Simulation summary

Compound	Case	Theory	Remark	Shortest Al–Si interatomic distance involving the solute [Å]	Shortest Al–N interatomic distance involving the solute [Å]	Shortest Al–Co interatomic distance involving the solute [Å]	Atoms-in-molecules (AIM) charge of the Al solute atom [e]	Voronoi cell volume of the Al solute [Å3]
Al substituting for Co at the coincidence interface of Si-terminated CoSi2(111) with β-Si3N4(0001)	most stable solute position, Γ = 1/0.49 atoms/nm², 4:1 interface supercell, twisted by 0°, Si3N4 lattice strained -1.2% and -1.2%	r2SCAN	an idealized interface, with no sites tried inside the Si3N4	2.48	3.35	3.40	1.91	15.4